{"compound": "AuBe5-type LuCu5", "system": "(100)-oriented surface, half a plane of Cu termination above 2 Cu", "method": "r²SCAN", "vacuum work function [eV]": 4.4}
{"compound": "tetragonal Mn7Pd9", "space_group": "I4/mmm", "system": "(111)-oriented surface, Mn7Pd9 termination above Mn7Pd9", "method": "r²SCAN", "vacuum work function [eV]": 4.6}
{"compound": "hexagonal Sc6CoSb2", "space_group": "P-62m", "system": "(10-10)-oriented surface, Sc termination above Sb", "method": "r²SCAN", "vacuum work function [eV]": 3.3}
{"compound": "cubic Ba3Bi4O12", "space_group": "Im-3m", "system": "(110)-oriented surface, 4 O termination above O", "method": "r²SCAN", "vacuum work function [eV]": 7.6}
{"compound": "tetragonal Ca2ScRh4As3", "space_group": "P-4m2", "system": "(100)-oriented surface, CaScRh2As termination above CaRh2As2", "method": "r²SCAN", "vacuum work function [eV]": 3.4}
{"compound": "monoclinic Ca2Pt2Al", "space_group": "C2/c", "system": "(001)-oriented surface, Al termination above Ca", "method": "r²SCAN", "vacuum work function [eV]": 3.6}
{"compound": "Sc3ZnO", "space_group": "Pm-3m", "system": "(110) surface, ending in half a plane of Sc over ScZnO", "method": "r²SCAN", "vacuum work function [eV]": 2.8}
{"compound": "orthorhombic CaPtAl", "space_group": "Pnma", "system": "(100)-oriented surface, Ca termination above Al", "method": "r²SCAN", "vacuum work function [eV]": 2.7}
{"compound": "HfV2Ga4", "space_group": "I4/mmm", "system": "(110) surface, ending in HfGa2 over Ga", "method": "r²SCAN", "vacuum work function [eV]": 4.1}
{"compound": "tetragonal SrIrPtSn2", "space_group": "P4/nmm", "system": "(001)-oriented surface, Sr termination above Ir", "method": "r²SCAN", "vacuum work function [eV]": 2.1}
{"compound": "YMg2Ni9", "space_group": "R-3m", "system": "(0001) surface, ending in Mg over 3 Ni", "method": "r²SCAN", "vacuum work function [eV]": 3.3}
{"compound": "monoclinic Rh3IrGe4", "space_group": "Pm", "system": "(011)-oriented surface, 2 Ge termination above 2 Rh", "method": "r²SCAN", "vacuum work function [eV]": 4.6}
{"compound": "rhombohedral Y2Co3Ni", "space_group": "R-3m", "system": "(10-11)-oriented surface, Y termination above Co2Ni", "method": "r²SCAN", "vacuum work function [eV]": 2.5}
{"compound": "Hf2ZrPtAu2Al3", "space_group": "Amm2", "system": "(011) surface, ending in Au over Zr", "method": "r²SCAN", "vacuum work function [eV]": 4.3}
{"compound": "hexagonal Sc3As2Te", "space_group": "P6_3/mmc", "system": "(0001)-oriented surface, half a plane of Te termination above Sc", "method": "r²SCAN", "vacuum work function [eV]": 4.6}
{"compound": "MnCo2Ga3", "space_group": "P4/mmm", "system": "(001) surface, ending in Ga over Co, Ga and Co", "method": "r²SCAN", "vacuum work function [eV]": 4.1}
{"compound": "Ta3Te4", "space_group": "C2/m", "system": "(100) surface, ending in Te over Ta", "method": "r²SCAN", "vacuum work function [eV]": 4.8}
{"compound": "tetragonal WMnIr6", "space_group": "P4/mmm", "system": "(100)-oriented surface, 2 Ir termination above WIr", "method": "r²SCAN", "vacuum work function [eV]": 4.7}
{"compound": "SrIr2GaSi", "space_group": "P4/nmm", "system": "(001) surface, ending in Si over 2 Ir", "method": "r²SCAN", "vacuum work function [eV]": 5.0}
{"compound": "hexagonal NdAuIn", "space_group": "P-62m", "system": "(0001)-oriented surface, Au2In3 termination above Nd3Au", "method": "r²SCAN", "vacuum work function [eV]": 4.3}
{"compound": "trigonal Ba6Ru3O14", "space_group": "P3", "system": "(10-10)-oriented surface, O termination above O and BaO", "method": "r²SCAN", "vacuum work function [eV]": 3.1}
{"compound": "orthorhombic Zr5Pd9P7", "space_group": "Amm2", "system": "(010)-oriented surface, half a plane of Zr termination above P", "method": "r²SCAN", "vacuum work function [eV]": 3.5}
{"compound": "LuNiGa4", "space_group": "Cmcm", "system": "(100) surface, ending in LuNiGa4 over LuNiGa4", "method": "r²SCAN", "vacuum work function [eV]": 4.3}
{"compound": "tetragonal YPd5Al2", "space_group": "I4/mmm", "system": "(103)-oriented surface, Pd termination above Pd and Pd", "method": "r²SCAN", "vacuum work function [eV]": 4.4}